Interstitial H (Hᵢ) in monoclinic GeP was studied in the study of a defect (r2SCAN+rVV10, against HSE06's band edges), where its energy of formation of the defect with the Fermi energy at the gap centre, in the growth limit that favours it equals 1.55 eV.
Interstitial Na (Naᵢ) in Ag₂HgSiSe₃S in Cm, #8 was studied in the study of a defect (r2SCAN+rVV10, against HSE06's band edges), where its energy of formation of the defect with the Fermi energy at the gap centre, in the growth limit that favours it equals 0.73 eV and its formation energy of the interstitial with the Fermi level at midgap, referenced to the pure element equals -1.38 eV.
Interstitial Co in Al2SnO4 in Ama2 was studied in the study of a defect (r2SCAN, against HSE06's band edges), where its energy of formation of the defect with the Fermi energy at the gap centre, in the growth limit that favours it equals 2.08 eV and its formation energy of the interstitial with the Fermi level at midgap, referenced to the pure element equals 2.08 eV.
Within the study of a defect (r2SCAN+rVV10, against HSE06's band edges), a substitutional Co impurity at the Si site (Co_Si) in Cd₂SnSiAs₄ in I4̄, #82 is found to have an energy of formation of the defect with the Fermi energy at the gap centre, in the growth limit that favours it of 1.98 eV and a defect formation energy E_f (most stable site, E_F at mid-gap, growth conditions favoring the defect) of 1.98 eV.